Simulation summary

Q: What does rev-vdW-DF2 give for Ti(CH<sub>3</sub>)Cl on Al-terminated γ-TiAl(110)?
A: The Bader net charge Q<sub>ads</sub> is -0.49 e, the Δφ on adsorption at 1.37 nm² per adsorbate is -0.15 eV and the largest harmonic frequency of the adsorbed species is 2998 cm-1.

Q: What does r²SCAN + T-matrix and Boltzmann transport give for an Au<sub>Ga</sub> center in wurtzite GaN (No. 186) (charge +1, 3 unpaired electrons, no free-carrier scattering, 1e20 defects/cm³, 300 K, relaxation-time approximation) (remark: this method missed its lab check on dopants that give free carriers; the defect's scattering is probably a little low; leaves out scattering by the defect's spin or reorientation)?
A: The frequency below which phonons contribute 50% of κ<sub>L</sub> is 3.4 THz and the phonon mean free path at 50% cumulative thermal conductivity is 140 nm.

Q: What does PBE0-D3(BJ)//ωB97X-D3(BJ) give for the gas-phase proton-transfer reaction MoOF<sub>4</sub> + CH<sub>3</sub>OH → MoO(CH<sub>3</sub>O)F<sub>3</sub> + HF (remark: the same calculation in ωB97M-V missed its lab check on activation energies)?
A: The enthalpy barrier at 298 K with respect to the free reactants on the singlet potential energy surface is 3.8 kJ/mol.

Q: What does transition-state theory on rev-vdW-DF2//r²SCAN+rVV10 give for N,N-dimethylaniline adsorbed on clean W(110) (1.13 nm² cell) (remark: this method missed its lab check on desorption)?
A: The Arrhenius desorption activation energy of the intact molecule at 250 °C is 3.29 eV, the 150 °C rate constant for desorption as the intact molecule, as log10(k/s⁻¹) is -18.7, the 250 °C rate constant for desorption as the intact molecule, as log10(k/s⁻¹) is -11.2, the 350 °C rate constant for desorption as the intact molecule, as log10(k/s⁻¹) is -6.1 and the 450 °C rate constant for desorption as the intact molecule, as log10(k/s⁻¹) is -2.5.

Q: What does r²SCAN+rVV10 give for perovskite LaAlO3 ((001) film at +2% biaxial strain, space group Imma) (remark: not checked against measurements)?
A: The average La bond length is 2.659 angstrom, the min. La bond length is 2.497 angstrom, the effective co-ordination number of lanthanum is 11.1, the largest deviation of La from its ideal lattice site is 0.00 angstrom, the average Al bond length is 1.912 angstrom and the min. Al bond length is 1.875 angstrom.

Q: What does r²SCAN ΔSCF on r²SCAN+rVV10 geometries give for a Cl atom (in Cl3MoO; bonded to Mo) of reacted MoOCl4 (split into Cl3MoO (on Al and Ru) and Cl (on Al and Ru)) on clean RuAl(110) slab (coverage 1.00 per nm²) (remark: not checked against measurements; other products may be lower)?
A: The Cl 2p3/2 core-level shift (CLS) from Cl bound to Mo in gas-phase MoOCl<sub>4</sub> after conversion to the vacuum scale by adding the adsorbate-free surface's work function is -3.08 eV, the initial-state contribution to the chlorine 2p3/2 chemical shift from chlorine bonded to molybdenum in MoOCl<sub>4</sub> vapour, corrected by adding the adsorbate-free substrate's work function is -1.19 eV and the final-state component ΔE<sub>final</sub> of the Cl 2p3/2 shift from Cl bonded to Mo in MoOCl<sub>4</sub> gas, after addition of the work function of the surface without adsorbate is -1.89 eV.

Task: estimate the scalar-relativistic Hartree-Fock result for a neutral Cs atom interacting with a neutral Ta atom in vacuum (lowest electronic state found, relative to the separate atoms) (remark: not checked against measurements; lacks spin-orbit coupling, which matters here).
Answer: interaction potential at an internuclear distance of 1.2 Å 147.4 eV, interaction potential at an internuclear distance of 1.3 Å 101.5 eV, interaction potential at an internuclear distance of 1.4 Å 70.10 eV, interaction potential at an internuclear distance of 1.5 Å 48.45 eV, interaction potential at an internuclear distance of 1.6 Å 33.80 eV and interaction potential at an internuclear distance of 1.8 Å 16.77 eV

Task: estimate the PBE0-D3(BJ)/SMD//B3LYP-D4 result for the aqueous cleavage of the Si-N bond of Si(NHSiH3)(NH2)2-NH2 (a cluster model of silicon nitride) by F⁻ (3 further explicit waters, etchant at 1 mol/L, associative path) (remark: this method missed its lab check).
Answer: G(reactant complex) − G(separated reactants) at 25 °C 20.9 kJ/mol, ΔG<sub>TS1</sub> relative to the sum of the isolated reactants (Si–F bond making, T = 25 °C) 70.5 kJ/mol, free-energy difference at 25 °C (first intermediate, an adduct, minus separated reactants) 42.2 kJ/mol, free energy of the hydrogen-transfer transition state TS2 with respect to the isolated reactants at 25 °C 43.0 kJ/mol, G<sub>rel</sub> of intermediate 2 (adduct, 25 °C, reference: reactants at infinite separation) 35.1 kJ/mol and ΔG‡ for Si-N bond cleavage via TS3 measured from the separated reactants at 25 °C 57.9 kJ/mol